lead at the Σ5 (310)[001] symmetric tilt grain boundary in fcc gold, area per solute atom of 0.54 nm²
functional: r2SCAN
remark: not checked against measurements
surface segregation energy from a substitutional site in bulk Au, solute at its most stable site on either fracture surface (negative if bound): -1.58 eV